First-principles data

- amorphous IGZO (In:Ga:Zn = 44:28:28): r²SCAN+rVV10 (remark: a learned potential made the glass; this method failed its lab check; its conductivities tend to be low) Allen-Feldman thermal conductivity (100 K) 0.456 W/(m K), Allen-Feldman thermal conductivity (150 K) 0.594 W/(m K), Allen-Feldman thermal conductivity (200 K) 0.686 W/(m K), Allen-Feldman thermal conductivity (250 K) 0.749 W/(m K), Allen-Feldman thermal conductivity (400 K) 0.845 W/(m K), Allen-Feldman thermal conductivity (500 K) 0.873 W/(m K)
- amorphous Si<sub>20.6</sub>Al<sub>18.3</sub>O<sub>45.8</sub>N<sub>15.3</sub>: r²SCAN+rVV10 (remark: a learned potential made the glass) density 2.82 g/cm³